At the r2SCAN meta-GGA level, tetragonal HfMgZr (I4mm, no. 107) shows an interband contribution to ε_2 at 3 eV of 18 and an interband contribution to ε_2 at 5 eV of 7.6.
According to r2SCAN+rVV10, rhombohedral phosphorus has an interband contribution to ε_2 at 3 eV of 33 and an interband contribution to ε_2 at 5 eV of 12.
At the r2SCAN meta-GGA level, Sc2RhPt5 (Pbam) shows an interband contribution to ε_2 at 0.5 eV of 22, an interband contribution to ε_2 at 0.75 eV of 41, an interband contribution to ε_2 at 1 eV of 30, an interband contribution to ε_2 at 1.25 eV of 21, an interband contribution to ε_2 at 1.5 eV of 20 and an interband contribution to ε_2 at 2 eV of 22.
At the r2SCAN meta-GGA level, rhombohedral La2Ru2Zn15 (R-3m, no. 166) shows an interband contribution to ε_2 at 3 eV of 12 and an interband contribution to ε_2 at 5 eV of 9.4.